Simulation summary

r2SCAN with semicore states gives a Ga atom (bonded to 4 O at 1.83 to 1.86 Å) in amorphous InGaO_x (In/Ga = 1/2) (pristine structure from quench run 3) (remark: such values missed their lab check; a learned potential made the glass) a gallium-71 quadrupolar coupling C_Q of 5.6 MHz.
RPBE//r2SCAN+rVV10 predicts that the ligand transfer O* + SF4 → O-SF3* + F*, which hands F to a top La atom (originally bonded to 6 O) on bare h-La2O3(0001) slab (simulation cell with a 1.20 nm² cross-section parallel to the surface) (remark: not checked against measurements) has a pre-reaction adsorption energy, negative for a bound state of -0.39 eV, a reaction energy from the separated reactants to the product of -0.84 eV and a reaction energy from the separated reactants to the product, at the best site found of -1.81 eV.
r2SCAN meta-GGA predicts that H at an interstitial site in zinc-blende ZnSe in F-43m (spin magnetic moments of 1 and 0 μB in charge states 0 and -1, respectively) (remark: one charge is never the lowest (negative U); such energies were too low in their lab check) has a vertical PL energy, conduction band electron captured by the defect at q = 0 of 0.06 eV and a vertical optical ionization energy, hole to the valence band, initial charge state 0 of 1.82 eV.
rev-vdW-DF2//r2SCAN+rVV10 gives the reaction O-H* + MoO2Cl2 → O-MoO2Cl* + HCl (first ligand exchange) on monoclinic ZrO2(-111) hydroxylated to 2.3 terminal OH/nm² and 2.3 bridging OH/nm², with 2.3 H2O/nm² (calculated in a cell of 1.33 square nanometers) (remark: r2SCAN+rVV10 missed its lab check on barriers; other bonds change too; the saddle covers only part of the step; the saddle may be that of another motion) an activation energy from the adsorbed state of 0.67 eV, an energy of the transition state with respect to the infinitely separated reactants of -1.20 eV, a reverse barrier, transition-state energy minus that of an intermediate of 0.76 eV and an overall ΔE‡ including the desorption step (greatest rise from any state to any that follows it) of 0.87 eV.
RPBE//rev-vdW-DF2 gives Ni(Me-amd)2 adsorbed on Al/Ni-terminated NiAl(110) precovered with 11.0 H per nm² (1.64 nm² cell, Me-amd: N,N'-dimethylacetamidinate) (remark: the same calculation in rev-vdW-DF2 missed its lab check on clean surfaces) an adsorption energy, with more negative values meaning stronger binding of -0.58 eV and a coverage-induced change in adsorption energy from the clean surface (positive if weaker) of 0.39 eV.
HSE06 on r2SCAN geometries gives a hydroxyl's H at interstitial H (charge +1) in amorphous InGaO_x (In/Ga = 1/1) (remark: such values missed their lab check, which had only other elements; a learned potential made the glass; some sites include a lasting rearrangement of the glass) a mean abs(C_Q) of ²H over 5 sites where the attached O is coordinated by 3 In of 0.235 MHz and an avg. absolute ²H QCC (C_Q, 9 sites, attached O bonded to 1 In + 1 Ga) of 0.213 MHz.
r2SCAN on HSE06 geometries gives a Ge–Zr defect pair (Ge_Al–Zr_Al) in α-Al2O3 (charge +1, spin 1/2, about C3 symmetry, nucleus: O with 2 Al at 1.82 to 1.83 Å and 1 Zr at 2.08 Å, 2.34 Å from the atom with the most spin, mean of 3 alike) (remark: this charge is never the stable one) an atomic spin population (Voronoi partitioning) of 0.121 electrons.
TASK on r2SCAN+rVV10 geometries gives an orthorhombic (Pca2_1) Hf0.5Zr0.5O2(001) ferroelectric capacitor with O-terminated IrO2(100) electrodes at zero bias (8 cation planes thick, ordered alloy, rutile IrO2 strained to fit the film, abrupt single-domain model, polarization counted from cubic fluorite, with 1/2 N added for each outermost cation at its top interface, polarized toward the top interface) (remark: the same calculation in HSE06 missed its lab check) a Φ_n (P pointing away from the interface) of 4.14 eV, a Φ_n (P pointing toward the interface) of 3.25 eV, a hole SBH at the interface on the tail side of the polarization vector of 1.15 eV and a hole barrier height for polarization directed toward the interface of 2.04 eV.
r2SCAN+rVV10 predicts that the reaction N-AlMeCl* + N2H4 → N-AlCl(NHNH2)* + CH4 (co-reactant's ligand exchange; following N-H* + AlMe2Cl → N-AlMeCl* + CH4; the grafted Al is bonded to one N and two NH2 of the surface) on β-Si3N4(0001) with 6.0 NH2 and 6.0 NH per nm² (1.50 nm² cell) has a slab HOMO energy vs. vacuum before reaction of -4.83 eV, a lowest unoccupied energy level of the starting slab with respect to vacuum of -0.90 eV and a μ_z(TS) − μ_z(initial surface) per cell with z pointing out of the surface of -0.10 e Å.
RPBE//r2SCAN+rVV10 gives the reaction O-SiMe3* + AlCl3 → O-AlCl2* + SiMe3Cl (inhibitor's displacement; following O-H* + SiMe3(NMe2) → O-SiMe3* + HNMe2; the grafted Si is bonded to one O of the surface) on hydroxylated α-cristobalite SiO2(101) with 4.9 single silanols per nm² (cell cross-section 1.63 nm² parallel to the surface) (remark: not checked against measurements; a higher saddle may lie on the way; other bonds change too) an E_a, largest rise from a local minimum to a saddle point of 1.28 eV and a reverse barrier (largest rise from a minimum to a saddle) of 1.03 eV.
r2SCAN meta-GGA predicts that cubic In2O3 in Ia-3 (bixbyite structure, uniaxial tension along [111], other stresses relaxed) has a d(In–O) of the most stretched bond at tensile strain ε = 12.5% of 2.689 Å, a d(In–O) of the most stretched bond at tensile strain ε = 13.3% of 2.763 Å, a d(In–O) of the most stretched bond at tensile strain ε = 15% of 2.932 Å and a d(In–O) of the most stretched bond at tensile strain ε = 17.5% of 3.215 Å.
r2SCAN+rVV10 gives the band of the antisymmetric C-H stretch of CH3 bonded to C (mixed with the symmetric C-H stretch of CH2 bonded to C and Ir; 2 modes per cell) at the reacting site before the step Et* + H* → C2H6 (earlier: C2H6 dissociates at a bond to H) on clean (111) surface of iridium (cell covering 1.0 square nanometres) (remark: not checked against measurements) an I_IR per cell (E ⊥ surface) of 16 km/mol.